DFT results

Calculations on a 2D form of SrPb₂O₂Cl₂ in C2/m (1L) with HISS yield a CBM depth below vacuum of 2.69 eV. Calculations on the (100) surface of Ag2CuInS4 in I-4 (5.6 Å film) with HSEsol yield a CBM depth below vacuum of 4.41 eV. With HSE06, we obtain for the (100) facet of Cs₄RuO₄ in I4/m (8.5 Å thick) (remark: not the ground state) a CBM depth below vacuum of 0.99 eV. With HSE06, we obtain for the (11-20) facet of CaSn₂Te₃ in P-3m1 (4.5 Å thick) a CBM depth below vacuum of 2.97 eV. With vdW-DF2, we obtain for the (11-20) facet of Ga₃Al₂P₂Sb₃ in R3m (8.3 Å thick) a CBM depth below vacuum of 4.29 eV. Calculations on the (010) facet of Mg₃SSe₂ in Cc (12.4 Å thick) with HSE06 yield a CBM depth below vacuum of 2.97 eV. With PBEsol, we obtain for the (11-20) facet of NaHgF₃ in R3c (8.8 Å thick) a CBM depth below vacuum of 5.03 eV. Calculations on the (010) facet of YSbS₃ in P2₁/m (12.2 Å thick) with BLYP yield a CBM depth below vacuum of 3.17 eV. With r2SCAN, we obtain for the (11-20) facet of Sr₂SbBr in R-3m (11.9 Å thick) a CBM depth below vacuum of 2.72 eV. With PBEsol, we obtain for a 2D form of Hf₂TiSe₆ a CBM depth below vacuum of 5.33 eV. With optB88-vdW, we obtain for the (11-20) facet of AlBAs₂ in R3m (3.7 Å thick) a CBM depth below vacuum of 4.30 eV. Calculations on a neutral S-on-Se antisite in a sheet of Pt₂S₃Se (36-atom supercell) with r2SCAN (remark: doubtful) yield a CBM depth below vacuum of 4.55 eV. Calculations on the (010) facet of Rb₂Li₂PbO₄ in C2/m (3.4 Å thick) with PBEsol yield a CBM depth below vacuum of 2.15 eV. Calculations on a 2D form of MoSSe in Pnnm (3L) with HSE06+D3 yield a CBM depth below vacuum of 3.92 eV. Experimentally, GaAs (F-43m) has an electron affinity of 4 eV (single crystal, (100) face, photoemission yield spectroscopy). Calculations on the (100) facet of GaAs (gallium monoarsenide) in P4₂/mnm (17.3 Å thick) with HSEsol yield a CBM depth below vacuum of 3.93 eV. Calculations on the (001) facet of orthorhombic plumbous chloride (14.9 Å thick) with PBEsol yield a CBM depth below vacuum of 4.29 eV.